Computed values

According to transition-state theory on rev-vdW-DF2//r²SCAN+rVV10 (no better than guessing on published processes), the initial uptake of MoCl5 after the inhibitor acetylacetone (enol) (100 Pa; a full layer wherever it stays) on bare TiN(100) versus amorphous SiO2 with 4.1 OH per nm² (precursor at 10 Pa) (remark: this method missed its lab check on sticking probabilities; first steps on ideal surfaces, not a film's selectivity; one patch of a glass that a learned potential made; the limits are for a further step that takes 1 s or no time; the slab has a lower form; this approach missed its lab check on selectivity; uptake on SiO2 may be too low; uptake on TiN(100) may be too high) has a lower limit of log10 of the uptake rate on TiN(100) over that on SiO2 (250 °C) of -4.1, a lower limit of log10 of the uptake rate on TiN(100) over that on SiO2 (400 °C) of -6.4, a lower limit of log10 of the uptake rate on TiN(100) over that on SiO2 (550 °C) of -7.8, a upper limit of log10 of the uptake rate on TiN(100) over that on SiO2 (250 °C) of 2.0, a upper limit of log10 of the uptake rate on TiN(100) over that on SiO2 (400 °C) of 2.5 and a upper limit of log10 of the uptake rate on TiN(100) over that on SiO2 (550 °C) of -1.6.
According to r²SCAN+rVV10, yttrium-doped wurtzite GaN (33.3% of cation sites) ((0001) film at +2% biaxial strain, one quasi-random Ga32Y16N48 cell, uniform polarization reversal through the layered hexagonal structure) has a spontaneous polarization (half the charge switched along c) of 95.3 μC/cm², a mean travel of the anions relative to the cations of 1.035 Å and an effective charge of an anion over its travel of -3.10 e.
According to r²SCAN+rVV10, the etch step CH3Cl(g) → CH3 (on 1 O) + Cl (on 1 Hf) (CH3Cl breaking its C-Cl bond) on uncovered monoclinic HfO2 (-111) (1.31 nm² cell) has a Cl-C distance at the transition state (a bond that the reaction breaks) of 2.30 Å and a lower bound on the transition state's imaginary frequency of 529 cm-1.
According to PBEsol, a surface step running in the [010] direction on the (100) facet with aluminum termination of cubic ruthenium aluminide (Pm-3m, #221) (unreconstructed, one layer high, from the vicinal (201) surface with terraces 6.0 Å wide, second lowest-energy edge termination in PBEsol at midway chemical potentials, whose least coordinated atom is Al with 8 neighbours, with 0.5 fewer Al atoms per period than the crystal and its terraces would have, for the Ru atom with 13 neighbours within 3.09 Å) has an outward displacement from the bulk site (normal to the vicinal surface) of 0.05 Å, a mean change in its bond lengths from the bulk of -0.1 % and a centre of its occupied d states (relative to the Fermi level) of -2.27 eV.
At the ωB97X-D3(BJ) level, gaseous SiH2(vinyl)⁺ (singlet, cation of: dihydrido(vinyl)silicon) shows a Si-H distance (center to ligand) of 1.469 Å, a Si-C distance (center to ligand) of 1.779 Å, a smallest C-Si-H angle of 118 degrees, a largest C-Si-H angle of 123 degrees and a H-Si-H angle of 119 degrees.
According to harmonic transition-state theory on rev-vdW-DF2, CF3CHCHC(CF3)O_ads → CF3CCHC(CF3)O_ads + H_ads on aluminum-terminated theta-phase CuAl2(001) (remark: this method missed its lab check on barriers) has a log10 of the forward rate constant in s⁻¹ (200 °C) of -0.2, a log10 of the forward rate constant in s⁻¹ (300 °C) of 2.2, a log10 of the forward rate constant in s⁻¹ (400 °C) of 4.0 and a log10 of the reaction probability per collision from the gas (300 °C) of 0.0.
According to ωB97M-V//PBE0-D3(BJ), the gas-phase reaction Ge(hmds)2 + NH3 → Ge(NH2)(hmds) + SiMe3(NHSiMe3) (hmds: bis(trimethylsilyl)amido) (remark: not checked against measurements; the barrier from the reactants' complex may be much higher) has an activation enthalpy at 298 K (one step, from separated reactants) of 33.6 kJ/mol, a Gibbs energy of activation at 298 K and 1 bar (one step, from separated reactants) of 82 kJ/mol, a Gibbs energy of activation at 500 K and 1 bar (one step, from separated reactants) of 115 kJ/mol and a Gibbs energy of activation at 700 K and 1 bar (one step, from separated reactants) of 147 kJ/mol.
At the r²SCAN with HSE06 band edges + a polaron self-interaction correction level, an As atom occupying a C lattice site (As_C) in orthorhombic silicon carbodiimide nitride (Aea2, #41) (with chemical potentials relative to the elements of 0 eV for As and 0 eV for C) (remark: the host itself is unstable; the chemical potentials are unsure; not converged with the cell's size; not checked against measurements) shows a formation energy with Fermi level at valence band top (charge 0) of 2.45 eV.
According to HSE06 on r²SCAN+rVV10 geometries, monoclinic (P21/c) ZrO2 with Gd on 12.5% and Ti on 6.25% of cation sites and compensating vacancies on 3.12% of O sites (stress-free, one quasi-random Zr26Gd4Ti2O62 cell) (remark: not checked against measurements; 4f levels left out) has a calculated band gap (counting any defect levels) of 4.62 eV.
At the PBE0-D3(BJ) level, gaseous HfCp2(NEtMe)2 shows a shortest Hf-C distance (centre to ligand) of 2.521 Å, a longest Hf-C distance (centre to ligand) of 2.572 Å, a Hf-N distance (centre to ligand) of 2.077 Å, an intrinsic atomic orbital charge on the central Hf of 1.29 e and a Bader charge on the central Hf of 2.31 e.
According to r²SCAN+rVV10, the reaction Si-O + HF → Si-F + H-O of one molecule with one Si-O bond in amorphous phase of MgSiO3 (at one 1.7 Å bond picked as typical, with the attacked Si bonded to 4 O, and the leaving O to 2 Si and 1 Mg at angles of 110° and 111° to the bond) (remark: a learned potential made the glass) has a calculated gap of the cell at Γ (before the molecule comes) of 4.24 eV, a calculated gap of the cell at Γ (with the molecule beside it, before it reacts) of 4.28 eV and a calculated gap of the cell at Γ (at the transition state) of 4.28 eV.
According to optB88-vdW//rev-vdW-DF2, an adlayer of MeCp on Al/Sc-terminated Al3Sc(111) (2.03 nm² cell) (remark: not checked against measurements) has a mean formation energy per adsorbate (0.5 per nm², against CH4(g) and H2(g)) of 4.82 eV, a mean formation energy per adsorbate (1.0 per nm², against CH4(g) and H2(g)) of 4.86 eV, a mean formation energy per adsorbate (1.5 per nm², against CH4(g) and H2(g)) of 4.89 eV and a mean formation energy per adsorbate (2.0 per nm², against CH4(g) and H2(g)) of 4.94 eV.
According to ωB97X-D3(BJ), gaseous Ru(allyl)I(CO)3⁻ (doublet, rearranged, anion of: (allyl)tricarbonyliodoruthenium) has a shortest Ru-C distance of 1.871 Å and a Ru-I distance of 2.724 Å.
At the RPBE ΔSCF on r²SCAN+rVV10 geometries level, a surface Cu atom (bonded to 9 Cu, and to O of the adsorbate; 0.1 Å above the adsorbate-free surface's top heavy atom; one of 2 alike) beside reacted SO2Cl2 (split into O2S (on Cu) and 2 × Cl (on Cu)) on bare Cu(111) slab (coverage 1.14 per nm²) (remark: its lab check passed, but had no case like this; other products may be lower) shows a core-level Cu 2p3/2 binding energy (from the Fermi level, calibrated to one measured line) of 932.54 eV and a core-level Cu 2p3/2 binding-energy shift (relative to the substrate's own line) of -0.27 eV.
At the LAK level, interstitial O in a stack of orthorhombic Hf0.5Zr0.5O2 between TiN(111) electrodes with 5.6 more O per nm² (2.6 Å inside the electrode from interface 1, 6.3×10¹³ per cm²) (remark: one site in one model; the oxide holds a little charge at the Fermi level; only its sign was checked against measurements) shows a shift of the electron barrier (positive if the effective work function rises) of 0.03 eV.
According to optB88-vdW//rev-vdW-DF2, the elementary step BH2F* + * → BH2* + F* on W(110) (remark: the same calculation in rev-vdW-DF2 missed its lab check) has an activation barrier from the adsorbed reactant of 0.50 eV and an energy of the transition state relative to the gas-phase reactant of -1.56 eV.
According to transition-state theory on optB88-vdW//r²SCAN+rVV10, the reaction [C4H12NSi]* + Mo(PhEt)2 → [C4H12NSi]Mo(PhEt)* + PhEt (Mo(PhEt)2 = bis(ethylbenzene)molybdenum) at a full inhibitor layer of bis(dimethylamino)dimethylsilane (bound by SiMe2(NMe2)2 + H* → SiC4H12N* + C2H7N; 1.8 per nm²), less one molecule per cell, on a-Al2O3 with a surface OH coverage of 7.2 per nm² (1.11 nm² cell, gas at 10 Pa) (remark: not checked against measurements; crowded by its periodic images; from a constrained structure, not a true saddle; one patch of a glass that a learned potential made; the slab has a lower form; with estimated vibrations) has a log10 of the rate constant of the reaction from the adsorbed state in s⁻¹ (250 °C) of -16.8.
At the RPBE level, P substituting for Si at the (113) twin boundary in C54 TiSi2 (1.4 solute atoms per nm², with a the shortest axis and c the longest) (remark: not checked against measurements) shows a segregation energy from the same sort of site in bulk TiSi2 (negative if bound) (most stable site) of -0.19 eV.
At the PBE0-D3(BJ)/SMD//B3LYP-D4 with no outer waters and a literature proton hydration energy level, the aqueous equilibrium [Ti(C2O4)(OH)2(H2O)2] ⇌ [Ti(C2O4)(OH)3(H2O)]⁻ + H⁺ (ligand, in any protonation state: oxalate) (remark: the same calculation in ωB97M-V/SMD missed its lab check; the method's mean absolute error on like measurements is 4.1 log units) shows a pKa at 25 °C of 1.5.
At the r²SCAN level, an O atom (bonded to 2 Ga and 1 Zn; 3.06 Å from the defect) at an O vacancy (charge 0; the missing O was bonded to 1 In, 1 Ga and 1 Zn; nearest metals Ga at 1.6 Å, Zn at 1.8 Å, In at 2.0 Å, Zn at 3.4 Å and Ga at 3.5 Å) in amorphous In-Ga-Zn-O (In:Ga:Zn = 1:2:1) (remark: not checked against measurements; a learned potential made the glass; with the core hole its sign may differ) shows an initial-state O 1s binding-energy shift (relative to its element's mean in the defect-free film) of 0.05 eV and an initial-state O 1s binding-energy shift (relative to the same atom without the defect) of -0.03 eV.
At the B2GP-PLYP-D3(BJ)//ωB97X-D3(BJ) level, gaseous SeCl(NCO) (name: chloro(isocyanato)selenium) (remark: not checked against measurements) shows a vertical ionization energy of 9.10 eV, an adiabatic ionization energy of 8.95 eV, a vertical electron affinity of 0.71 eV, an adiabatic electron affinity of 2.36 eV and an anion vertical detachment energy of 3.77 eV.
According to ωB97M-V/SMD//B3LYP-D4 with no outer waters, the hydrated CHO2⁻ ion in solution (singlet; ligand, in any protonation state: formate) has an intrinsic atomic orbital charge on the most negative donor atom of -0.79 e.
At the rev-vdW-DF2 on r²SCAN+rVV10 geometries level, Ir (single atom) / free-standing pristine 1L 1T-PtS2 (remark: the same calculation in r2SCAN+rVV10 missed its lab check) shows a binding energy (at its deepest site, against the free atom, positive if bound) of 4.92 eV and an energy relative to the free atom (at the transition state for passing through) of -1.92 eV.
According to PBEsol on r²SCAN+rVV10 geometries, SrTiO3 perovskite ((111) film at +1% biaxial strain, space group Cc, pseudocubic axes a ≤ b ≤ c) (remark: this method missed its lab check) has an optical permittivity along a of 6.08, an optical permittivity along b of 6.16 and an optical permittivity along c of 6.13.